Task: estimate the GGA-PBEsol result for orthorhombic Sc2ZrN3(010) [Immm].
Answer: work function Φ 2.36 eV

Task: estimate the HSE06 hybrid DFT result for orthorhombic ZnInAsTe [Pmn2_1] (temperature: 300).
Answer: lattice thermal conductivity (LTC) along the highest-LTC direction, HSE06-BTE, 300 K 12.69 W m-1 K-1, mean phonon thermal conductivity κph at 300 K for isotopically pure material (Boltzmann transport, HSE06) 11.52 W m-1 K-1, four-phonon scattering fraction for heat-carrying phonons at 300 K (BTE, HSE06) 13.4 %, Λ at κ_cum/κL = 0.5 (HSE06 phonon BTE, 300 K) 204.2 nm, HSE06 lattice thermal conductivity in the a direction at 300 K from the phonon BTE 12.69 W m-1 K-1 and lattice thermal conductivity along the b axis at 300 K from the Boltzmann transport equation with HSE06 10.40 W m-1 K-1

Task: estimate the r2SCAN meta-GGA result for hexagonal Pm3Er [P6_3/mmc] (remark: 4f moments left out).
Answer: largest atom-resolved magnetic moment 0.20 Bohr magnetons, volume magnetization μ0M 0.00 T, abs(P(EF)) 0.00 % and energy of the lowest non-ferromagnetic order relative to the ferromagnetic state -7 meV per magnetic atom

Q: What does r2SCAN meta-GGA give for Cu3Mg2AsO6 [R-3c]?
A: The ρ_calc is 5.18 g/cm³, the energy relative to competing phases is 8 meV per atom and the E_coh is 4.56 eV atom⁻¹.

Q: What does a photodiode's simulation (drift-diffusion, with HSE06's gap and AMSET on r2SCAN's bands) give for monoclinic Ba2Sr5B4S13 [C2/c] (remark: for evenly absorbed light, since the calculation absorbs none)?
A: The photodiode cut-off frequency is 0.03 GHz and the photocurrent density at saturation is 6.1 A/cm².

Task: estimate the r2SCAN+rVV10 result for Sb3Te2S2 [C2/m].
Answer: degree of current spin polarization (negative when minority-spin dominated) 0.00 %, rms electron velocity at the Fermi level 8.21 10⁵ m/s, lowest intraband plasma frequency over all polarization directions 1.51 eV, product of bulk resistivity and electron mean free path 29.8 10⁻¹⁶ Ω m², best-axis resistivity scaling figure of merit ρ0 × λ 15.8 10⁻¹⁶ Ω m² and ρ0λ along the worst transport axis 128.1 10⁻¹⁶ Ω m²

Q: What does a calculation of effective masses (r2SCAN on HSE06's structure, without spin-orbit coupling) give for CuAu-type In0.5Ga0.5P?
A: The energy separation to the next band at the valence band maximum is 0.00 eV.

Q: What does r2SCAN+rVV10 give for tetragonal LaSnO(102) [P4/nmm]?
A: The work function Φ is 2.99 eV.

Q: What does r2SCAN meta-GGA give for orthorhombic Ti4BN2(023) [Cmcm]?
A: The work function Φ is 3.61 eV.

Q: What does HSE06 hybrid DFT give for orthorhombic BaY2MgO5 [Immm]?
A: The total magnetic moment per atom is 0.00 μ_B/atom.

Task: estimate the r2SCANh result for monoclinic Sr3Ga2As4 [C2/c].
Answer: calculated min. direct gap 1.65 eV, calculated electronic band gap Eg with SOC included 1.51 eV, ρ_calc 4.80 g/cm³ and energy relative to competing phases -5 meV per atom
In experiments on it, the density is 4.847 g/cm³ (single crystal, 200 K, calculated from X-ray cell).

Q: What does r2SCAN meta-GGA give for trigonal LiZr2Rh3 [P-3m1]?
A: The phonon-limited electrical resistivity at 300 K in the lowest-resistivity direction is 10.20 μΩ-cm.

Q: What does r2SCAN meta-GGA give for trigonal ZnInON [P3m1] (temperature: 300)?
A: The lattice thermal conductivity along [001] at 300 K obtained by solving the BTE with r2SCAN force constants is 25.17 W m-1 K-1.

Q: What does HSE06 hybrid DFT give for orthorhombic Ba3GeO4 [Pmn2_1]?
A: The total magnetic moment per atom is 0.00 μ_B/atom.

Q: What does r2SCAN+U, with HSE06's ε∞ give for MgMnF5 [P-1]?
A: The ω_max(Γ) with LO–TO splitting is 760 cm^-1 and the static birefringence is 0.47.

Task: estimate the r2SCANh result for Rb2Ge2S5 [C2/c].
Answer: atomic volume 29.8 Å³/atom

Task: estimate the r2SCAN with the gap of HSE06, with independent particles result for orthorhombic CoCrO4 [Cmcm].
Answer: optical constant k of the film at 365 nm 0.90 and refractive index n of the film at 365 nm 2.77

Task: estimate the r2SCAN+rVV10 result for rhombohedral CsBeCl3(22-43) [R3m].
Answer: surface energy 0.23 J m-2

Q: What does r2SCAN+rVV10 give for monoclinic SrTa2O6 [C2/c]?
A: The calculated min. direct gap is 3.92 eV.
Measurements on SrTa2O6 (orthorhombic, Pnma) find a band gap of 4.4 eV.

Task: estimate the r2SCAN with the coupling to phonons result for tetragonal Pd3Al2 [I4/mmm].
Answer: r2SCAN electronic specific heat coefficient γ, including any spin-orbit correction 4.42 mJ/(mol K²)

Q: What does r2SCAN, on the structure from HSEsol, of the electrons alone, at long wavelengths give for AlSb?
A: The r2SCAN refractive index is 3.174 and the r2SCAN birefringence is 0.000.
When it is measured, the refractive index is 3.4 (zincblende, 300 K).

Task: estimate the HSE06 hybrid DFT result for wurtzite CdO.
Answer: formation energy from the elements -1.02 eV atom⁻¹
When CdO (NaCl structure, Fm-3m) is measured, the formation enthalpy is -61 kcal/mol.

Task: estimate the r2SCAN+rVV10 result for monoclinic ZnAuGaS3 [Cm].
Answer: atomic volume 20.3 Å³/atom

Task: estimate the r2SCAN+rVV10 result for hexagonal NdAgHg [P-6m2].
Answer: atomic volume 23.6 Å³/atom